crystal  case  theory  remark  shortest Cl-Cu bond length between adsorbate and surface [angstrom]  shortest Ti-O bond length between adsorbate and surface [angstrom]  largest adsorption-induced change in Ti-Cl bond length [angstrom]
TiCl4 adsorbed on bare Cu2O(111)  coverage 0.81 per nm², intact  r2SCAN+rVV10  distant slab atoms move, so it may depend on the cell's size; the surface is metastable, as it has a lower form  2.17  1.90  0.218